HSE06 on r2SCAN+rVV10 geometries run on a 6-layer stack of WS2 in AbA BcB CaC AbA BcB AbA stacking, sites lettered from the bottom, anions in capitals (remark: not checked against measurements) finished: CBM weight on layer 5 from the bottom = 0.00 %, CBM weight on layer 6 from the bottom = 0.00 %
HSE06 on r2SCAN geometries run on amorphous In-Zn mixed oxide with a molar In-to-Zn ratio of 1:3, O atom (bonded to 2 In and 2 Zn; 3.16 Å from the defect) at an O vacancy holding one H (charge +1; as H on metal; the missing O was bonded to 1 In and 3 Zn; nearest metals Zn at 1.7 Å, Zn at 2.2 Å, In at 2.2 Å, Zn at 2.5 Å and Zn at 3.2 Å) (remark: such values missed their lab check; a learned potential made the glass) finished: ¹⁷O quadrupolar coupling constant C_Q = -1.58 MHz
rev-vdW-DF2 run on atomic phosphorus incorporated interstitially just below the Si-terminated (10-12) facet of TaSi2, P: 1.0 at./nm², strongest-binding site ≤ 2.15 Å deep (remark: this method missed its lab check on pure metals; a host atom moved far off its site; metastable, as a structure with a displaced host atom lies over 1 eV lower) finished: solution energy of phosphorus with respect to gaseous PH3 less 3/2 H2 (exothermic negative) = 2.47 eV, energy relative to adsorbed P = 3.94 eV
LAK on r2SCAN geometries run on Sb-site-doped GaSb (F-43m) with 5.5×10²⁰ Ge atoms per cm³ (3.12% of that sublattice), neutral dopant repeated periodically, cell clamped at the dopant-free r2SCAN+rVV10 lattice, SO coupling ignored (remark: the same calculation in HSE06 missed its lab check) finished: computed Eg(charged) − Eg(neutral) for the undoped host with as many holes in jellium = -0.005 eV, upward shift of the absorption onset energy (pristine host, same hole density, uniform neutralising background) = 0.466 eV, hole optical effective mass (undoped host, same hole concentration, jellium background) = 0.326 m₀, unscreened Drude plasma frequency of the pure host with equivalent jellium-compensated hole doping = 1.52 eV
HSE06 on r2SCAN+rVV10 geometries run on α-PbO2-type TiO2 with 1 Gd for Ti and 1 Ta for Ti in 16 formula units, lowest arrangement found, stress-free, space group P1 (remark: not checked against measurements; the α-PbO2-type cell is partly reconstructed; the α-PbO2-type cell's phonons weren't tested; 4f levels left out) finished: computed bandgap energy = 4.35 eV
DD-r2SCAN run on zinc-blende GaAs (F-43m), As on Ga's site next to interstitial H, net spin 1 μB at charge 0 and 0 μB at charge -1 (remark: one charge is never the lowest (negative U)) finished: ΔQ in the one-dimensional configuration coordinate diagram (0/-1) = 1.35 amu^½ Å, maximum atomic displacement between charge states 0 and -1 = 0.05 Å
PBE0-D3(BJ)/SMD//B3LYP-D4 with no outer waters run on [Cu(C2H3O2)2(H2O)3](aq) + C2H3O2⁻(aq) ⇌ [Cu(C2H3O2)3(H2O)2]⁻(aq) + H2O, ligand, in any protonation state: acetate (remark: the same calculation in ωB97M-V/SMD missed its lab check; the method's mean absolute error on like measurements is 10.0 log units) finished: log10 of the association constant at 25 °C = 3.9
ωB97M-V/SMD//B3LYP-D4 run on Si(OH)3-Si(OH)3 as a silicon cluster model, Si-Si bond oxidized by HO2⁻(aq), 3 additional explicit water molecules, 1 M etchant, stepwise oxidation (remark: this method missed its lab check) finished: ΔG‡ at 25 °C (maximum rise in G from the reactants or any prior minimum) = 25.2 kJ mol⁻¹, log10 of the Eyring rate constant per bond (s⁻¹) at 25 °C and 1 M etchant = 8.4